* Be2TeSe (space group P-4m2): GFN1-xTB (tight binding) energy of mixing from BeTe and BeSe in the F-43m structure 44.95 meV/atom
* ordered BeTe₀.₂₅Se₀.₇₅ (space group No. 215): PBE+D3 (remark: doubtful: it includes the strain energy of another functional's geometry) energy of mixing from BeTe and BeSe in the F-43m structure 26.14 meV/atom